Ni4AgCuSn2 (R-3m, #166), +0.8% isotropic strain within the (0001) plane
functional: DFT-PBE
unit cell dimension a: 4.336 angstrom
cell length c: 21.09 angstrom
density ρ: 9.337 g/cm^3
average distance from each atom to its closest neighbor: 2.567 angstrom
d_min(Sn–first shell): 2.567 angstrom
longest Sn bond length in the first coordination shell: 3.059 angstrom

InCuO (Cmme, #67)
functional: DFT-PBE
unit cell dimension a: 6.038 angstrom
b: 8.357 angstrom
cell length c: 4.462 angstrom
density ρ: 5.734 g/cm^3
average distance from each atom to its closest neighbor: 2.025 angstrom

hexagonal vanadium disilicide
functional: DFT-PBE
unit cell dimension a: 4.567 angstrom
cell length c: 6.364 angstrom
density ρ: 4.641 g/cm^3
average distance from each atom to its closest neighbor: 2.490 angstrom
d_min(V–first shell): 2.506 angstrom
longest V bond length in the first coordination shell: 2.668 angstrom
experimental value: a = 4.6, c = 6.4 Å (hexagonal), density = 4.7 g/cm³ (hexagonal)

Sr3CuFe2O6 (P4/mmm, #123)
functional: DFT-PBEsol
unit cell dimension a: 3.855 angstrom
cell length c: 10.36 angstrom
density ρ: 5.761 g/cm^3
average distance from each atom to its closest neighbor: 2.085 angstrom
d_min(O–first shell): 1.927 angstrom
longest O bond length in the first coordination shell: 1.928 angstrom

MoRe3S4Te4 (R3m), -1.5% biaxial strain in the (0001) plane
functional: DFT-PBE
unit cell dimension a: 7.063 angstrom
cell length c: 18.12 angstrom
density ρ: 8.227 g/cm^3
average distance from each atom to its closest neighbor: 2.499 angstrom
d_min(S–first shell): 2.345 angstrom
longest S bond length in the first coordination shell: 2.350 angstrom

SnSi4Ge5 (I-4, #82), uniaxial strain ε = -1.6% along [001]
functional: DFT (r2SCAN)
unit cell dimension a: 8.969 angstrom
cell length c: 5.565 angstrom
density ρ: 4.408 g/cm^3
average distance from each atom to its closest neighbor: 2.418 angstrom
d_min(Si–first shell): 2.394 angstrom
longest Si bond length in the first coordination shell: 2.415 angstrom

Pb8S3Se5 (Pm, #6), +1.6% isotropic strain within the (001) plane
functional: rev-vdW-DF2
unit cell dimension a: 4.375 angstrom
b: 8.747 angstrom
cell length c: 12.18 angstrom
density ρ: 7.655 g/cm^3
average distance from each atom to its closest neighbor: 2.989 angstrom
d_min(Pb–first shell): 2.932 angstrom

Sc3InAl2N6 (C2), -3% uniaxial strain along [001]
functional: DFT (r2SCAN)
unit cell dimension a: 5.382 angstrom
b: 9.365 angstrom
cell length c: 5.244 angstrom
density ρ: 5.137 g/cm^3
average distance from each atom to its closest neighbor: 2.103 angstrom
d_min(Al–first shell): 2.025 angstrom

Ba2CuTlO5 (P4/mmm, #123)
functional: DFT-PBE
unit cell dimension a: 3.845 angstrom
cell length c: 9.730 angstrom
density ρ: 7.188 g/cm^3
average distance from each atom to its closest neighbor: 2.239 angstrom
experimental value: a = 3.86, c = 9.5 Å (tetragonal)

MgCd2Zn3O6 (Cm), at 10 GPa
functional: DFT (r2SCAN)
unit cell dimension a: 12.15 angstrom
b: 3.261 angstrom
cell length c: 7.724 angstrom
density ρ: 6.050 g/cm^3
average distance from each atom to its closest neighbor: 1.965 angstrom
d_min(O–first shell): 1.919 angstrom

KSrFe4As4 (C2/m, #12), uniaxial strain ε = +1% along [001]
functional: DFT-PBEsol
remark: doubtful
unit cell dimension a: 12.76 angstrom

MoVP2I2 (P-6m2, #187), at p = 0.5 GPa
functional: rev-vdW-DF2
unit cell dimension a: 3.640 angstrom
cell length c: 12.26 angstrom
density ρ: 5.458 g/cm^3
average distance from each atom to its closest neighbor: 2.545 angstrom
d_min(P–first shell): 2.240 angstrom
longest P bond length in the first coordination shell: 2.381 angstrom